Cu2Ti3O8 (C2/m, no. 12), zirconium atom occupying a titanium lattice site (site 1 of 2), 1 in 6 by EV93 (remark: not the ground state) → calculated occupied-unoccupied gap 0.288 eV
CaTiP2O8 (C2/m, no. 12), germanium atom occupying a phosphorus lattice site, 1 in 6 by r2SCAN → calculated occupied-unoccupied gap 0.809 eV
YScO2 (R-3m, no. 166) by LDA → calculated occupied-unoccupied gap 0.000 eV
GeSi2 (Fmmm), Ga substituting for Ge (next to 2 Ge and 2 Si), 1 in 12 by GFN1-xTB (tight binding) → calculated occupied-unoccupied gap 0.000 eV
ScRhZn4 (F-43m, no. 216), tungsten atom occupying a scandium lattice site, 1 in 4 by PBEsol → calculated occupied-unoccupied gap 0.000 eV
In5Al2As4Sb3 (Cm, no. 8), neutral aluminum vacancy (next to 3 As and 1 Sb), 28-atom cell by vdW-DF2 → calculated occupied-unoccupied gap 0.000 eV
SiO2 (I4_1/amd, no. 141), nitrogen atom occupying an oxygen lattice site (site 1 of 3), 3.12% N by DD-PBE0 → calculated occupied-unoccupied gap 6.994 eV, total magnetization of the cell 1 μ_B, maximum atom-resolved spin moment 0.635 μ_B
Mg2CdZnS4 (I-42m, no. 121), bismuth atom occupying a cadmium lattice site, 1 in 4 by HSE06 → calculated occupied-unoccupied gap 0.000 eV
Ba2UNiO6 (Fm-3m, no. 225), chlorine atom occupying an oxygen lattice site, 1 in 18 by PBEsol+U → calculated occupied-unoccupied gap 0.287 eV
GaAlPAs (P3m1), neutral Al-on-P antisite, 36-atom cell by HSE06 → calculated occupied-unoccupied gap 0.116 eV, maximum atom-resolved spin moment 0.173 μ_B
BaH2TeO2F4 (Pmn2_1, no. 31), aluminum atom occupying a tellurium lattice site, 1 in 4 by RS-DDH → calculated occupied-unoccupied gap 3.808 eV, total magnetization of the cell 1 μ_B, maximum atom-resolved spin moment 0.185 μ_B
CsP2H3O6 (P-1, no. 2), sulfur atom occupying a phosphorus lattice site (site 2 of 2), 1 in 4 by HISS → calculated occupied-unoccupied gap 3.131 eV, total magnetization of the cell 1 μ_B, maximum atom-resolved spin moment 0.101 μ_B